formula; symmetry; theory; result
BaCaSn2O6; Pmn21; hybrid DFT (HSE06); "theoretical least direct gap 3.36 eV; theoretical band gap with spin-orbit coupling 3.35 eV; theoretical least direct gap with spin-orbit coupling 3.36 eV"
CeIBrF; No. 160; r²SCAN+rVV10; "theoretical least direct gap 1.05 eV; theoretical band gap with spin-orbit coupling 0.96 eV"
Al₂Sr₂BaAs₄; No. 12; hybrid DFT (HSE06); "theoretical least direct gap 0.98 eV; theoretical band gap with spin-orbit coupling 0.81 eV"
Na2TlRuCl8; P2/m; hybrid DFT (HSE06); theoretical least direct gap 1.89 eV
CsMnF₄·2H₂O; No. 15; hybrid DFT (HSE06); theoretical least direct gap 4.11 eV
TlGeSbO₆; No. 163; hybrid DFT (HSE06); "theoretical least direct gap 2.33 eV; theoretical band gap with spin-orbit coupling 2.26 eV; theoretical least direct gap with spin-orbit coupling 2.33 eV"
Tl₂CsSF; No. 11; hybrid DFT (HSE06); "theoretical least direct gap 1.95 eV; theoretical band gap with spin-orbit coupling 1.41 eV; theoretical least direct gap with spin-orbit coupling 1.75 eV"
AgCuBa₂P₂; No. 187; hybrid DFT (HSE06); "theoretical least direct gap 1.03 eV; theoretical band gap with spin-orbit coupling 0.34 eV; theoretical least direct gap with spin-orbit coupling 1.03 eV"
RhBiTe; No. 198; hybrid DFT (HSE06); "theoretical least direct gap 0.62 eV; theoretical band gap with spin-orbit coupling 0.28 eV; theoretical least direct gap with spin-orbit coupling 0.55 eV"
potassium hexafluorostannate; No. 164; hybrid DFT (HSE06); "theoretical least direct gap 7.86 eV; theoretical band gap with spin-orbit coupling 7.86 eV; theoretical least direct gap with spin-orbit coupling 7.86 eV"
Rb2PuAs2O6; C2/m; hybrid DFT (HSE06); theoretical least direct gap 2.83 eV
LiRbCl₂; No. 63; hybrid DFT (HSE06); "theoretical least direct gap 6.61 eV; theoretical band gap with spin-orbit coupling 6.60 eV"
C₁₀H₆Br₂O; No. 19; r²SCAN+rVV10; theoretical least direct gap 2.86 eV
Ba2Pu2O7; Imma; hybrid DFT (HSE06); theoretical least direct gap 2.71 eV
CuGa₂Se₄O₁₂; No. 14; r²SCAN+U+rVV10; theoretical least direct gap 2.39 eV
C₁₅H₁₀F₃NO₂; No. 4; hybrid DFT (HSE06); "theoretical least direct gap 3.68 eV; theoretical band gap with spin-orbit coupling 3.66 eV"